Computed values

Zn_Sn point defect in unsupported puckered 2D SnSe was studied in HSE, where its favored charge state with the Fermi energy at the gap centre equals 0.00 e and its only stable charge state equals 0.00 e.
Al replacing B next to a vacant N site in a free-standing h-BN monolayer was studied in rev-vdW-DF2, where its favored charge state with the Fermi energy at the gap centre equals 0.00 e.
Within r²SCAN+rVV10, Ni-for-Pd substitution in suspended single-layer penta-PdSe2 is found to have a favored charge state with the Fermi energy at the gap centre of 0.00 e.
Within rev-vdW-DF2, Ag-for-W substitution in a freestanding 2H-phase WS2 monolayer is found to have a favored charge state with the Fermi energy at the gap centre of 0.00 e.
Within rev-vdW-DF2, Re on Mo's site beside an adatom of H in free-standing monolayer 2H-MoSe2 is found to have a favored charge state with the Fermi energy at the gap centre of 0.00 e.
(SH)_Se in free-standing monolayer 2H-WSe2 was studied in dielectric-dependent range-separated hybrid r²SCAN, where its favored charge state with the Fermi energy at the gap centre equals 1 e, its most positive stable charge state equals 1 e and its q_min (stable charge states) equals -1 e.
Zr on N's site in free-standing monolayer ZrNCl (β) was studied in dielectric-dependent range-separated hybrid r²SCAN (remark: a further charge may be stable), where its favored charge state with the Fermi energy at the gap centre equals 2 e, its most positive stable charge state equals 2 e and its q_min (stable charge states) equals 0.00 e.
Within rev-vdW-DF2, substitutional defect Sb_Sn in an unsupported 1T-SnSe2 sheet one monolayer thick is found to have a favored charge state with the Fermi energy at the gap centre of 0.00 e.
Within r²SCAN+rVV10, N on Se's site in free-standing monolayer 1T-HfSe2 is found to have a favored charge state with the Fermi energy at the gap centre of -1 e.
Within rev-vdW-DF2, isolated S adatom on an unsupported 1T-ZrS2 monolayer is found to have a favored charge state with the Fermi energy at the gap centre of 0.00 e.
Se adsorbed on free-standing single-layer 2H-MoS2 was studied in dielectric-dependent range-separated hybrid r²SCAN (remark: a charge is only barely stable), where its favored charge state with the Fermi energy at the gap centre equals 0.00 e, its most positive stable charge state equals 1 e and its q_min (stable charge states) equals 0.00 e.
Within HSE, isolated Au adatom on an unsupported 1T-SnS2 monolayer (remark: a charge is only barely stable) is found to have a favored charge state with the Fermi energy at the gap centre of 1 e, a most positive stable charge state of 1 e and a q_min (stable charge states) of -1 e.